Crystal; Space group; Method; Result
tetragonal MgRuSbO₆; P4₂nm, no. 102; DFT (r2SCAN); "quadrupole coupling size (Ru) 23.4 MHz; highest NQR line (Ru) 6.91 MHz; field gradient Vzz (Sb) -4.27 ×10²¹ V/m²; field gradient's asymmetry (Sb) 0.49; quadrupole coupling size (Sb) 56.1 MHz; highest NQR line (Sb) 16.1 MHz"
triclinic C₁₉H₁₄IN; P1̄, no. 2; r²SCAN+rVV10; "quadrupole coupling size (I) 1787 MHz; highest NQR line (I) 534 MHz"
MgZrAu4; Cmmm; DFT (r2SCAN); "quadrupole coupling size (Zr) 14.4 MHz; highest NQR line (Zr) 4.02 MHz"
sodalite-type Sr₄Al₆O₁₂S; -; DFT (r2SCAN); "quadrupole coupling size (Al) 3.83 MHz; highest NQR line (Al) 1.15 MHz; field gradient Vzz (O) 2.29 ×10²¹ V/m²; field gradient's asymmetry (O) 0.58; quadrupole coupling size (O) 1.42 MHz; highest NQR line (O) 0.402 MHz"
tetragonal HfZr₂Bi; I4̄, no. 82; DFT (r2SCAN); "quadrupole coupling size (Bi) 155 MHz; highest NQR line (Bi) 25.8 MHz"
hexagonal RbBrF₂; P6₃/mmc, no. 194; DFT (r2SCAN); "quadrupole coupling size (Br) 1104 MHz; highest NQR line (Br) 552 MHz; field gradient Vzz (F) 19.7 ×10²¹ V/m²; field gradient's asymmetry (F) 0.00"
SrPdCu2; Pmmn; DFT (r2SCAN); "quadrupole coupling size (Pd) 86.1 MHz; highest NQR line (Pd) 25.8 MHz; field gradient Vzz (Cu) 6.19 ×10²¹ V/m²; field gradient's asymmetry (Cu) 0.04; quadrupole coupling size (Cu) 32.9 MHz; highest NQR line (Cu) 16.5 MHz"
tetragonal TaNb₂W₅; I4/mmm, no. 139; DFT (r2SCAN); "quadrupole coupling size (Nb) 7.60 MHz; highest NQR line (Nb) 1.27 MHz"
ScHf3; P63/mmc; DFT (r2SCAN); "quadrupole coupling size (Hf) 939 MHz; highest NQR line (Hf) 194 MHz"
rhombohedral CaVO₂; R3̄m, no. 166; r²SCAN+U; "quadrupole coupling size (V) 1.13 MHz; highest NQR line (V) 0.241 MHz; field gradient Vzz (O) -0.75 ×10²¹ V/m²; field gradient's asymmetry (O) 0.20; quadrupole coupling size (O) 0.466 MHz; highest NQR line (O) 0.139 MHz"
orthorhombic Rb₂NaGeBr₅; Cmc2₁, no. 36; r²SCAN+rVV10; "quadrupole coupling size (Ge) 16.5 MHz; highest NQR line (Ge) 2.66 MHz"
orthorhombic CaGa₂Ge; Pnma, no. 62; DFT (r2SCAN); "quadrupole coupling size (Ge) 23.0 MHz; highest NQR line (Ge) 3.73 MHz"
Nb2Ni9Ga; P4/mmm; DFT (r2SCAN); "quadrupole coupling size (Ga) 1.05 MHz; highest NQR line (Ga) 0.524 MHz"
MgMnSi4O10; P4/ncc; r²SCAN+U; "quadrupole coupling size (Mn) 124 MHz; highest NQR line (Mn) 37.3 MHz; field gradient Vzz (Si) -2.97 ×10²¹ V/m²; field gradient's asymmetry (Si) 0.33"
NiBi4; P4/nbm; r²SCAN+rVV10; "quadrupole coupling size (Bi) 135 MHz; highest NQR line (Bi) 20.9 MHz"
tetragonal MnPtAuZn; I4̄m2, no. 119; DFT (r2SCAN); "quadrupole coupling size (Zn) 0.676 MHz; highest NQR line (Zn) 0.203 MHz"
tetragonal CaSc₂Mg₃; P4/mmm, no. 123; DFT (r2SCAN); "quadrupole coupling size (Sc) 5.62 MHz; highest NQR line (Sc) 1.21 MHz"
BaMgPtGe2; I-4m2; DFT (r2SCAN); "quadrupole coupling size (Mg) 0.589 MHz; highest NQR line (Mg) 0.177 MHz; field gradient Vzz (Ge) -11.1 ×10²¹ V/m²; field gradient's asymmetry (Ge) 0.60; quadrupole coupling size (Ge) 52.8 MHz; highest NQR line (Ge) 8.54 MHz"
monoclinic C₂H₄ClF₆OSb; P2₁/c, no. 14; r²SCAN+rVV10; "quadrupole coupling size (O) 7.65 MHz; highest NQR line (O) 2.20 MHz; field gradient Vzz (Cl) 33.9 ×10²¹ V/m²; field gradient's asymmetry (Cl) 0.57; quadrupole coupling size (Cl) 66.9 MHz; highest NQR line (Cl) 35.2 MHz"
rhombohedral Na₃MoO₃F₃; R3, no. 146; DFT (r2SCAN); "quadrupole coupling size (O) 1.18 MHz; highest NQR line (O) 0.340 MHz; field gradient Vzz (F) 6.81 ×10²¹ V/m²; field gradient's asymmetry (F) 0.07"
monoclinic RbMgScSe₃; P2₁/m, no. 11; r²SCAN+rVV10; "quadrupole coupling size (Mg) 3.94 MHz; highest NQR line (Mg) 1.07 MHz; field gradient Vzz (Sc) 1.35 ×10²¹ V/m²; field gradient's asymmetry (Sc) 0.65; quadrupole coupling size (Sc) 7.16 MHz; highest NQR line (Sc) 1.47 MHz"
Sc3Ir2PdAl3; P-62m; DFT (r2SCAN); "quadrupole coupling size (Al) 2.24 MHz; highest NQR line (Al) 0.605 MHz"
monoclinic Na₂CrF₄; P2₁/c, no. 14; r²SCAN+U; "quadrupole coupling size (Cr) 11.9 MHz; highest NQR line (Cr) 6.08 MHz"
orthorhombic CaPd₅As₂; Immm, no. 71; DFT (r2SCAN); "quadrupole coupling size (As) 66.4 MHz; highest NQR line (As) 35.2 MHz"